Simulation summary

PBE run on Ge2Bi2Te5 (space group Cm), -0.8% biaxial strain in the (001) plane finished: strain energy E_s = 1.221 meV atom⁻¹, avg. in-plane stress (+ = tension) = -0.660 GPa